Computed values

pristine Mo(110), reaction Ru(tmm)(CO)3 → C7H5O3Ru* + H* (by C-H scission; Ru(tmm)(CO)3 = tricarbonyl(trimethylenemethane)ruthenium) at a full inhibitor layer of butanethiol (bound by BuSH → C4H9S* + ½ H2; 5.9 per nm²), 1.54 nm² supercell by rev-vdW-DF2//r²SCAN+rVV10 (remark: not checked against measurements; from a constrained structure, not a true saddle; the inhibitors move aside, over an unknown barrier) → transition-state level, with the zero of energy at the separated reactants 3.67 eV, E_TS − E_IS, with the adsorbed state as initial state (IS) 3.96 eV, inhibitor-induced shift in transition-state energy (inhibited minus uninhibited surface, each at its best site) 8.28 eV
H₂S on an a-SiO₂ slab with a surface density of 4.1 F per nm², undissociated, 0.69 molecules/nm² by rev-vdW-DF2//r²SCAN+rVV10 (remark: not checked against measurements; one small patch, and a learned potential made the glass; the surface is metastable, as it has a lower form) → E_ads (negative for stable adsorption) -0.26 eV
a-InGaZnO₄ cooled at a rate of 270 × 10¹² K/s, O atom (bonded to 1 In, 2 Ga and 1 Zn; 2.68 Å from the defect) at an O vacancy holding one H (charge +1; as H on metal; the missing O was bonded to 2 In and 2 Zn; nearest metals Zn at 1.7 Å, Zn at 2.0 Å, In at 2.1 Å, In at 3.0 Å and In at 3.5 Å) by HSE06 on r²SCAN geometries (remark: such values missed their lab check; a learned potential made the glass) → ¹⁷O C_Q 3.97 MHz
(0001) surface of fluorinated α-Al₂O₃, 15.3 F atoms/nm², reaction Al* + F* + SiI4(g) → AlI* + SiFI3(g) at a top Al atom (originally bonded to 3 O and 3 F), 1.37 nm² surface cell by ωB97M-V//r²SCAN+rVV10 (remark: not checked against measurements) → ligand-uptake reaction energy 1.21 eV
dissociative electron attachment to gas-phase AsOBr₃ yielding AsBr₃⁻ + O by ωB97M-V//ωB97X-D3(BJ) (remark: not checked against measurements) → 0 K thermochemical threshold energy 0.90 eV
amorphous Si3N4 with 4.3 NH2 and 4.3 NH per nm², MoCl5 adsorbed on a full inhibitor layer of pinacolborane (bound by HBpin + H* → BC6H12O2* + H2; 1.7 per nm²), 1.16 nm² cell, gas at 10 Pa by transition-state theory on optB88-vdW//r²SCAN+rVV10 (remark: not checked against measurements; one patch of a glass that a learned potential made; the slab has a lower form; with estimated vibrations) → base-10 logarithm of the equilibrium fractional coverage of the intact adsorbate at 400 °C, without reactions -5.3
aqueous cleavage of the Si-O bond of Si(OSi(OH)3)(OH)2-OSi(OH)3 (a cluster model of SiO2) by F⁻, 3 additional explicit H₂O, etchant at 1 mol L⁻¹, associative reaction path by ωB97M-V/C-PCM//B3LYP-D4 (remark: this method missed its lab check) → G_rel of the reactant complex (RC) at 25 °C, with the infinitely separated reactants set to zero -18.9 kJ mol⁻¹, relative Gibbs energy of TS1 (Si-F formation, 25 °C, separated reactants taken as zero) 18.0 kJ mol⁻¹, ΔG(separated reactants → intermediate adduct) at 25 °C -6.3 kJ mol⁻¹, Gibbs energy of the Si–O cleavage transition state (TS2) at 25 °C measured from the reactants at infinite separation 32.5 kJ mol⁻¹, product-complex free energy at 25 °C, referenced to the free reactants 6.1 kJ mol⁻¹
otherwise pristine 2×1-reconstructed silicon (001) surface, band of the scissor of SiH2 bonded to two Si (one mode per cell) at the reacting site before the step SiH2* → Si* + H2(g) (bridging the two atoms of one dimer (Si and Si)), cell area 2.4 nm² by r²SCAN+rVV10 → harm. freq. 880 1/cm, harmonic band position after H → D exchange 645 1/cm
anatase TiO₂ (space group I4₁/amd), interstitial sodium diffusion, path: the lowest for long-range travel, charge +1 by r2SCAN (remark: not checked against measurements) → migration energy E_m at ΔV/V_0 = -1.5% (hydrostatic) 0.580 eV, migration energy E_m at ΔV/V_0 = +1.5% (hydrostatic) 0.469 eV, migration energy at -2% biaxial strain in the (001) plane 0.461 eV, migration energy at +2% biaxial strain in the (001) plane 0.642 eV, migration energy at -1% strain under uniaxial stress along [100], most favorable orientation 0.481 eV, migration energy at +1% strain under uniaxial stress along [100], most favorable orientation 0.518 eV
Er-substituted Pbca Hf₀.₅Zr₀.₅O₂ (antipolar orthorhombic), Er/(all cations) = 6.25%, compensating O vacancy site fraction = 1.56%, fully relaxed, single Hf₁₅Zr₁₅Er₂O₆₃ SQS by r²SCAN+rVV10 (remark: not checked against measurements) → E − E_Pca2_1 -13.1 meV per formula unit
the gas-phase dissociative ionization e⁻ + GeCl2(thf) → GeCl2 + THF⁺ + 2 e⁻, thf: tetrahydrofuran by PBE0-D3(BJ)//ωB97X-D3(BJ) (remark: not checked against measurements) → 0 K thermochemical threshold energy 9.84 eV
monoclinic ZrO₂, In_Zr, lowest-energy configuration for each charge state by r2SCAN (remark: not checked against measurements) → relaxation volume in charge state -1 with the Fermi level at the valence band maximum 3.5 Å3, relaxation volume for q = -1, E_F at the CBM 3.4 Å3, dE_f/dε_∥ ((001) biaxial strain, tension positive, charge state -1, E_F = E_VBM) -62 meV/%, dE_f/dε (uniaxial stress ∥ [100], tensile ε > 0, q = -1, E_F = E_VBM) -49 meV/%
XeF₂/cubic TaN(100) adsorption system (bare surface, distorted), coverage 0.65 per nm², reacted: split into Xe (on Ta) and 2 × F (on Ta), 2 Xe-F bonds opened by r²SCAN+rVV10 (remark: the thin slab distorts; the surface is metastable, as it has a lower form) → total Bader charge of the atoms originally in the adsorbate -1.38 e, Φ(with adsorbate) − Φ(without adsorbate) 0.28 eV
zb-AlN:La with La on 16.7% of cation sites, fully relaxed, single Al₄₀La₈N₄₈ SQS by LDA (remark: not checked against measurements) → energy relative to the wurtzite phase 0.3 meV per formula unit
the gas-phase reaction Zn(OtBu)2 + H2O → Zn(OH)(OtBu) + tBuOH by PBE0-D3(BJ) (remark: not checked against measurements) → 298 K reaction enthalpy 1.3 kJ mol⁻¹, entropy of reaction at 298 K and 1 bar 38 J/(mol K)
beta-Ga₂O₃ (space group C2/m), Cr_Ga, charge +1, spin 1, on the Ga site with 6 O at a mean 2.00 Å, about Cs symmetry, nucleus: Ga with 4 O at 1.82 to 1.89 Å, 3.32 Å from the atom with the most spin, mean of 2 alike by PBEsol on HSE06 geometries → ⁶⁹Ga quadrupole coupling constant 22.6 MHz, local spin population from Voronoi analysis 0.005 electrons